First-principles data

Zn₄S₃Se [#186] was studied in HSE06, where its calculated width of the largest electronic gap close to E_F equals 2.732 eV and its calculated electronic gap between occupied and empty levels equals 2.732 eV.

Within WC, MgCu₅ [#12] (remark: doubtful: it includes the strain energy of another functional's geometry) is found to have a heat of formation of -0.01 eV per atom.

The (010) surface of CsBeBr3 [Cmc21] (7.1 Å film) was studied in r2SCAN, where its electron affinity χ equals 1.12 eV.

Within HSE06, zinc-site aluminum (Al_Zn) (next to 4 Au and 4 Rh) in Rh₃AuZn₄ [#47] (1-in-16 replacement) is found to have a substitution energy of -1.29 eV.

CsFe2P2 [I4/mmm] was studied in r2SCAN, where its volume per atom equals 20.4 A^3/atom.

Within HSE06, Na₂LiCoH₆ [#164] is found to have a unit-cell parameter a of 5.050 Å and a cell length c of 4.747 Å.

Within EV93, a (11-20) film of LiCrSe2 (about 7 Å thick ({110} on the underlying cubic axes), with K for the outermost Li) is found to have a vacuum work function of 2.72 eV.

Within MS-PBEl, TaNb₂MoS₈ [#1] is found to have an average DOS within approximately ±0.4 eV of the Fermi level of 0.569 states/eV per atom.